DFT results

formula, symmetry, system, method, remark, ¹⁷O A-tensor eigenvalue of smallest magnitude [MHz], ¹⁷O principal hyperfine coupling constant (middle by magnitude) [MHz], principal component of A(¹⁷O) with the largest absolute value [MHz], core-polarization contribution to the ¹⁷O isotropic hyperfine coupling constant [MHz]
m-hafnium(IV) oxide, -, "Mg-Ta pair (Mg_{Hf}–Ta_{Hf}), charge 0, spin 1/2, about C1 symmetry, nucleus: O with 1 Mg at 2.16 Å and 2 Hf at 2.17 to 2.23 Å, with the most spin", hybrid DFT (HSE06), this charge is never the stable one, 82.8, 83.4, -301, 108
beta-gallium sesquioxide, -, "Ca-Ga pair (Ca_{Ga}–Ga_{i}), charge +1, spin 1/2, on the Ga site with 6 O at a mean 2.00 Å, about C1 symmetry, nucleus: O with 4 Ga at 1.89 to 2.11 Å, 1.89 Å from the atom with the most spin", hybrid DFT (HSE06), this charge is never the stable one, -64.0, -64.2, -94.1, 7.14
sapphire (aluminum(III) oxide), -, "Ni atom occupying an Al lattice site (Ni_{Al}), charge 0, spin 1/2, about C1 symmetry, nucleus: O with 3 Al at 1.84 to 1.94 Å and 1 Ni at 1.94 Å, 1.94 Å from the atom with the most spin", hybrid DFT (HSE06), -, -27.9, -28.0, -51.5, 5.16
monoclinic ZrO2, P21/c, "N on O's site next to Si on Zr's site, charge 0, spin 1/2, on the O site with 4 Zr at a mean 2.21 Å, about C1 symmetry, nucleus: O with 1 Si at 1.65 Å and 2 Zr at 2.09 to 2.19 Å, 2.66 Å from the atom with the most spin", hybrid DFT (HSE06), this charge is never the stable one, -3.11, -3.18, -13.9, 2.63
ordered Hf0.5Zr0.5O2, Pc, "F-Ti pair (F_{O}–Ti_{Hf}), polar orthorhombic phase, Hf and Zr in alternate (001) planes, charge -1, spin 1, on the O site with 2 Hf and 1 Zr at a mean 2.11 Å, about C1 symmetry, nucleus: O with 1 Hf at 2.10 Å, 2 Zr at 2.13 to 2.18 Å and 1 Ti at 2.20 Å, 2.2 Å from the atom with the most spin", hybrid DFT (HSE06), -, -0.96, 1.81, 3.02, 0.46